When Al₂Ge₂InPtSr₃ [Amm2] is calculated with r2SCAN, the ΔH_f is -0.68 eV/atom. When Bi₂S₂Te [I4/mmm] is calculated with SevenNet-0 (machine-learned potential) (remark: without LO-TO splitting), the ω_max(Γ) is 289 cm-1. When NiAs-type NbS [P63/mmc] is calculated with PBEsol+DMFT, the maximum PM-phase persistent d-shell moment is 0.119 Bohr magnetons, the highest instantaneous on-site magnetic moment of the d electrons is 1.693 Bohr magnetons and the QP mass enhancement is 1.126. When Au₉CuLi₂ [Cmmm] is calculated with r2SCAN+rVV10 (remark: doubtful: it includes the strain energy of another functional's geometry), the ΔH_f is -0.18 eV/atom. We ran r2SCAN on AlGaSSe2 [P43] and found that its volume is 27.4 Å³ per atom. We ran r2SCAN+D3(BJ) on C₂H₁₈ZnN₂O₁₂S₂ [P-1] (pressurized to 1 GPa) (remark: doubtful) and found that its reciprocal of the direction-averaged inverse hole effective mass is 4.766 m0. When ordered CdAl₀.₅In₁.₅Se₄ [R-3m] is calculated with LDA (remark: doubtful: it includes the strain energy of another functional's geometry), the ΔH_f is -0.58 eV/atom. We ran PBEsol on GaO₃Sn [P-31m] and found that its volume is 14.8 Å³ per atom.